Computed values

[PET-MAD-S 1.6 (machine-learned potential)] Ti₂HfCN₂ in #44: ΔE_f = -1.70 eV atom⁻¹
[DFT (PBE)] In₂Ga₅P₅As₂ in #160: ΔE_f = -0.33 eV atom⁻¹
[DFT (PBE)] SnCa₂ZnHf₄O₁₂ in #71 (remark: doubtful: it includes the strain energy of another functional's geometry): ΔE_f = -2.97 eV atom⁻¹
[DFT (PBEsol)] Na2PNbS6 in R3 (remark: doubtful: it includes the strain energy of another functional's geometry): ΔE_f = -0.59 eV atom⁻¹
[r2SCAN meta-GGA] CSi₂ in #8 (remark: doubtful: it includes the strain energy of another functional's geometry): ΔE_f = 0.21 eV atom⁻¹
[DFT (PBEsol)] Pb4SSe2Te in C2/m: ΔE_f = -0.49 eV atom⁻¹
[DFT (PBE)] ZrTa₂Ga₉ in #12 (remark: doubtful: it includes the strain energy of another functional's geometry): ΔE_f = -0.27 eV atom⁻¹
[DFT (PBEsol)] HfSn3S6Se2, sheet: ΔE_f = -0.63 eV atom⁻¹